Simulation summary

hafnium silicate (HfSiO4) in I41/amd, nitrogen-on-oxygen substitution next to a nitrogen-on-oxygen substitution, charge -1, spin 1/2, about C1 symmetry, nucleus: Hf with 7 O at 2.11 to 2.29 Å and 1 N at 2.14 Å, 2.14 Å from the atom with the most spin / r2SCAN on HSE06 geometries (remark: this charge is never the stable one) / Voronoi spin population of the atom 0.000 electrons
rutile (titanium dioxide), tantalum-on-titanium substitution, charge 0, spin 1/2, about C2v symmetry, nucleus: Ti with 6 O at 1.86 to 2.03 Å, 2.86 Å from the atom with the most spin, the higher in isotropic coupling's size of 2 such / hybrid DFT (HSE06) (remark: the defect's images may have set the spin's place) / Voronoi spin population of the atom 0.070 electrons / atomic s spin population ρs (PAW sphere) 0.001 electrons / Nd↑ − Nd↓ in the atom's PAW sphere 0.070 electrons